| compound | case | functional | remark | IR band intensity per simulation cell (electric field along the surface normal) [km/mol] |
|---|---|---|---|---|
| α-cristobalite SiO$_{2}$(101) surface with 4.9 single silanol groups per nm² | band of the O-H stretch of hydrogen-bonded OH bonded to Si (the 3rd highest in wavenumber of 4 such; one mode per cell) at the reacting site before the step Si-O-H* + HfCl4 → Si-O-HfCl3* + HCl (earlier: SiCl4 binds at O-H and loses Cl as HCl, then H2O replaces the grafted group's Cl with OH, releasing HCl (three times)), 1.6 nm² cell | DFT (PBEsol) | not checked against measurements | 120 |